First-principles data

[DFT (r2SCAN)] Y2AgIn2 (space group Cm, no. 8): ΔEf = -0.54 eV atom⁻¹